Calculated properties

- InLa₂(001) slab [Pnma], 14.6 Å film: DFT-PBEsol density of electronic states g(E) within roughly 0.2 eV on either side of the Fermi level 1.330 states/eV per atom
- delta-Al₃Pd₂: MACE-MPA-0 (machine-learned potential) V/N 16.2 Å³ per atom
- SSeSn, Sb-for-S substitution in a sheet, 1 in 12: DFT-r2SCAN calculated largest E_g near the Fermi energy 0.500 eV, calculated gap between the highest occupied and lowest unoccupied levels 0.500 eV
- Ni3RhAl8 [Pm-3m]: DFT-PBEsol calculated E_gap 0.00 eV
- Zr2AgAl [I4/mmm], (100) surface, 8.6 Å film: DFT-r2SCAN calculated E_gap 0.00 eV
- RuTi₃(110) slab [P4/mmm], 8.6 Å film: rVV10 calculated E_gap 0.00 eV
- Al₂N₃Sc [Cm], neutral F interstitial defect, 36-atom cell, from the pure elements: TPSS (remark: doubtful: it includes the strain energy of another functional's geometry) E_form -0.60 eV
- MgTiNi4 [F-43m], neutral Mg vacancy, 24-atom cell, from the pure elements: DFT (LDA) (remark: doubtful: it includes the strain energy of another functional's geometry) E_form 2.29 eV
- O₅TaV [Pmc2₁], neutral O monovacancy (site 5 of 5), 28-atom cell: DFT-r2SCAN calculated largest E_g near the Fermi energy 1.660 eV, calculated gap between the highest occupied and lowest unoccupied levels 0.000 eV
- CuGe₂O₇Sr₂(100) slab [P4̄2₁m], 12.4 Å film: DFT-r2SCAN mean NN distance 1.883 angstrom, separation of the film's two opposite outermost atomic planes 10.54 angstrom, minimum distance between any two atoms 1.707 angstrom
- La₂Ni₃Zn₅ [P4̄m2], neutral Ni self-interstitial, 30-atom cell: AM05 density of electronic states g(E) within roughly 0.4 eV on either side of the Fermi level 0.659 states/eV per atom
- Ca2LaCu [P4mm], (110) surface, 7.6 Å film: DFT-PBEsol work function φ 2.88 eV